First-principles data

With r2SCAN, we obtain for a silicon–boron defect pair (SiC–BC) in 4H-carborundum (P6₃mc) (ground-state configuration in each charge state) (remark: not checked against measurements) a relaxation volume (charge state -1, electron reservoir at the VBM) of 20.9 Å^3, a relaxation volume in charge state -1 with the Fermi level at the conduction band minimum of 20.6 Å^3, a rate of change of the formation energy with equibiaxial tensile strain in (001), charge -1, Fermi level at the top of the valence band of -498 meV/%, a dE_f/dε for uniaxial stress ∥ [100] (ε > 0 in tension, q = -1, EF = E_VBM, min. over orientations) of -203 meV/% and a maximum strain derivative of the defect formation energy over orientations, uniaxial tension along [100], charge state -1, Fermi level at the VBM of -192 meV/%.
With PBEsol, we obtain for perovskite CaTiO₃ with 1 Ti substituting for Ca and 1 Ca vacancy per 8 formula units (lowest-total-energy arrangement found, relaxed lattice and positions, Pmm2, c ≥ b ≥ a in pseudocubic axes) (remark: not checked against measurements; the perovskite cell's tilts and polarity may come from its cation order) a mean bridging-anion bond angle between neighbouring octahedra of 149.5 deg.